First-principles data

Hg2NaSr (Fm-3m), wavelength: 800, thickness: 10 by PBEsol, from the optical spectrum → ħω_p (Drude) 5.63 eV
AlPdZn2 (F-43m), wavelength: 633, thickness: 10 by PBEsol, from the optical spectrum → ħω_p (Drude) 7.80 eV
SeSiTh (I4/mmm) by r2SCAN+rVV10, from the optical spectrum → ħω_p (Drude) 2.96 eV
HfN2Sc (I4_1/amd), wavelength: 633, thickness: 10 by PBEsol, from the optical spectrum → ħω_p (Drude) 6.80 eV